{"formula": "a shorted capacitor of polar (Pca21) HfO2 (001) between Mo(110) electrodes", "case": "8 cation planes thick, bcc Mo strained to fit the film, abrupt single-domain model, polarization counted from cubic fluorite, with 1 O removed for each outermost cation at its top interface, polarized away from the top interface, at the interface that the polarization points away from", "xc": "r2SCAN+rVV10", "remark": "not checked against measurements", "areal density of contacts between hafnium in the film and molybdenum in the electrode [per nm²]": 28.0, "shortest distance from a film hafnium atom to an electrode molybdenum atom [angstrom]": 2.73, "average length of interfacial contacts between Hf atoms of the film and Mo atoms of the electrode [angstrom]": 3.26}